First-principles data

According to HSE, HfS2Se4Zr2 (#12) has a theoretical band gap of 1.14 eV.
According to GGA-PBE, Cr3P2Rh3Si (#189) has a theoretical band gap of 0.00 eV.
According to r²SCAN, MgSi2Ti2 (#127) has a theoretical band gap of 0.00 eV.
According to HSE, AgBaNaS2 (#119) has a theoretical band gap of 2.39 eV.